Computed values

Task: estimate the rev-vdW-DF2//r2SCAN+rVV10 result for the etch step (*O)3Si(OH) + HF(g) → (*O)2SiF(OH) + *OH (HF breaking the Si-O back bond) on amorphous SiO2 with 1.4 free OH per nm² (at the Si that starts bonded to O at 1.62, O at 1.64, O at 1.64 and O at 1.66 Å, whose 1.64 Å bond breaks, 1.45 nm² cell) (remark: r2SCAN+rVV10 missed its lab check on barriers; a lower adsorbed state, with the proton already passed, may exist; one patch of a glass that a learned potential made; one site of one small amorphous model; the surface is metastable, as it has a lower form).
Answer: activation energy Ea with respect to the adsorbed reactant state 1.09 eV

Task: estimate the r2SCAN+rVV10 result for the reaction Si-O + H2O → Si-OH + H-O of one molecule with one Si-O bond in amorphous CaMgSi₂O₆ network (for the bond that gave the lowest TS in the search) (remark: barely checked against measurements; a learned potential made the glass; probably about 0.2 eV too low, to judge by coupled cluster on molecules; the search is unsure in glasses with a metal; includes the molecule's move from another atom, where it may react more easily).
Answer: reaction barrier measured from the molecule's most stable state beside the bond 0.39 eV

Q: What does r2SCAN+rVV10 give for the reaction SiMe(NMe2)3 → C7H20N3Si* + H* (by C-H scission; SiMe(NMe2)3 = tris(dimethylamino)(methyl)silane) on clean (110) facet of W (1.13 nm² surface unit cell) (remark: this method missed its lab check on barriers; a lower path may exist)?
A: The reaction barrier from the adsorbed state is 0.46 eV and the transition-state energy relative to the separated reactants is -1.53 eV.

Task: estimate the rev-vdW-DF2//r2SCAN+rVV10 result for the reaction GeCl2(g) + Cl* → GeCl3* (insertion in a surface bond) at a surface Si atom on chlorine-covered Si(001) with a (2×1) reconstruction (2.36 nm² surface cell) (remark: not checked against measurements).
Answer: reaction barrier with respect to the adsorbed initial state 0.87 eV, transition-state energy relative to the separated reactants 0.56 eV, reverse activation energy 0.66 eV and overall barrier Eb (biggest climb from any state to a downstream state in the energy diagram) 0.87 eV

Q: What does r2SCAN+rVV10 give for the etch step HBr(g) → Br (on 1 Ga) + H (on 1 As) (HBr splitting its H-Br bond, starting over Ga and As) on bare In0.5Ga0.5As(110) (1.46 nm² cell) (remark: not checked against measurements; no saddle was found; the alloy is an ordered stand-in; the barrier from the intact adsorbed state is unknown)?
A: The activation energy referenced to the starting configuration of the path is 0.00 eV.

Task: estimate the optB88-vdW//r2SCAN+rVV10 result for the reaction C4H9S* + H2O → BuSH + OH* at a full inhibitor layer of butanethiol (bound by BuSH + OH* → C4H9S* + H2O; 5.6 per nm²) on Cu₂O(100) model of the Cu native oxide, with 5.6 bridging OH sites per nm² (1.43 nm² surface unit cell) (remark: r2SCAN+rVV10 missed its lab check on layers' densities and losses).
Answer: reaction barrier from the adsorbed state 2.10 eV, transition-state energy relative to the separated reactants 1.94 eV and energy of the separated products relative to the separated reactants 1.44 eV

Task: estimate the PBE0-D3(BJ) on r2SCAN+rVV10 geometries result for the reaction Si-O + HF → Si-F + H-O of one molecule with one Si-O bond in non-crystalline silicon oxycarbide containing 9 atom % C but no H (simulation cell Si₄₂C₁₀O₆₄) (for the bond that gave the lowest TS in the search) (remark: barely checked against measurements; the glass is a bond-switching model; probably about 0.2 eV too low, to judge by coupled cluster on molecules).
Answer: reaction barrier measured from the molecule's most stable state beside the bond 0.42 eV

Q: What does ωB97M-V//r2SCAN+rVV10 give for the reaction BuSH → SBu* + H* (by S-H scission; BuSH = butanethiol) on amorphous HfO₂ with 6.7 OH/nm² (1.19 nm² surface unit cell) (remark: r2SCAN+rVV10 missed its lab check on barriers; one patch of a glass that a learned potential made)?
A: The reaction barrier from the adsorbed state is 0.43 eV and the transition-state energy relative to the separated reactants is -0.73 eV.

Q: What does rev-vdW-DF2//r2SCAN+rVV10 give for the etch step *Au + *Cl → AuCl(g) (the Au is an adatom, and takes Cl from the terrace) on Au(111) with a terrace Cl coverage of 0.9 nm⁻² (surface unit cell of 1.16 nm²) (remark: not checked against measurements; a higher saddle may lie on the way)?
A: The activation energy is 0.03 eV, the reverse barrier from the adsorbed products is 0.24 eV and the overall barrier including desorption (largest rise from any state to a later one) is 2.25 eV.

Q: What does rev-vdW-DF2//r2SCAN+rVV10 give for the reaction PH3(g) → PH2* + H* (dissociative adsorption; PH2 goes to the Ga rest atom and H to the Ga adatom) at an adatom and the nearest rest atom (bare Ga and bare Ga) on clean GaN(0001) with a 2×2 Ga-adatom reconstruction (surface cell area 1.05 nm²) (remark: r2SCAN+rVV10 missed its lab check on barriers)?
A: The energy barrier measured from the adsorbed state is 0.67 eV, the transition-state energy relative to the separated reactants is -0.40 eV and the reverse activation energy is 1.05 eV.

Task: estimate the ωB97M-V//r2SCAN+rVV10 result for the reaction SiCl3CH3(g) → SiCl2CH3* + Cl* (dissociative adsorption; SiCl2CH3 goes to the C atom and Cl to the Si atom) at an atom of a step's edge and a top atom bonded to it (bare C and bare Si) on H-precovered 4H-SiC(0001) surface with bilayer steps, bare only where the reaction needs open sites (surface cell area 2.62 nm²) (remark: r2SCAN+rVV10 missed its lab check on barriers).
Answer: energy barrier measured from the adsorbed state 0.41 eV, transition-state energy relative to the separated reactants -0.45 eV, reverse activation energy 1.78 eV and max(Ej − Ei) over all states i and later states j of the reaction path 0.41 eV

Task: estimate the RPBE//r2SCAN+rVV10 result for the etch step (*Ge)Si(OH)3 + H2O(g) → *GeH + Si(OH)4(g) (H2O breaking the last Si-Ge back bond; once the site has reacted with 2 H2O) on Si0.5Ge0.5(100)-(2×1), with one H on each dimer atom (at the Si that starts bonded to O at 1.63, O at 1.64, O at 1.64 and Ge at 2.39 Å, whose 2.39 Å bond breaks, 1.22 nm² cell) (remark: r2SCAN+rVV10 missed its lab check on barriers; one random arrangement of the alloy).
Answer: activation energy Ea with respect to the adsorbed reactant state 1.15 eV and transition-state energy relative to the separated reactants 0.99 eV

Task: estimate the r2SCAN+rVV10 result for the reaction H* + H* → H2(g) (recombinative desorption) at neighbouring atoms of two dimers in one row (Ge-H and Ge-H) on hydrogen-covered germanium (001) 2×1 surface (surface cell area 2.56 nm²) (remark: this method missed its lab check on barriers).
Answer: activation energy 1.66 eV and reverse barrier from the adsorbed products 0.05 eV

Q: What does r2SCAN+rVV10 give for the etch step *Ga + *OH + HCl(g) → *Ga-Cl + H2O(g) (HCl turning OH into H2O, with its Cl going to Ga) on amorphous InGaZnO₄ with an OH coverage of 6.9 nm⁻² (surface unit cell of 1.16 nm²) (remark: not checked against measurements; no saddle was found; one patch of a glass that a learned potential made; the barrier from the intact adsorbed state is unknown; the surface is metastable, as it has a lower form)?
A: The activation energy referenced to the starting configuration of the path is 0.00 eV and the overall barrier including desorption (largest rise from any state to a later one) is 0.70 eV.

Q: What does r2SCAN+rVV10 give for the reaction SiMe3(NMe2) → SiMe3* + NMe2* (SiMe3(NMe2) = (dimethylamino)trimethylsilane) on bare WC(0001), ending in W (0.88 nm² surface unit cell) (remark: this method missed its lab check on barriers; a higher saddle may lie on the way; a lower, reacted state exists; an unconfirmed saddle)?
A: The reaction barrier from the adsorbed state is 0.58 eV.

Q: What does r2SCAN+rVV10 give for the reaction MoO2Cl2 → MoO2Cl* + Cl* at a full inhibitor layer of acetic acid (bound by AcOH → C2H3O2* + ½ H2; 7.6 per nm²) on clean (0001) facet of Ru (1.57 nm² surface unit cell) (remark: not checked against measurements; the adsorbed precursor is ionized, so this holds only at about one per cell; the inhibitors move aside, over an unknown barrier)?
A: The reaction barrier from the adsorbed state is 1.38 eV.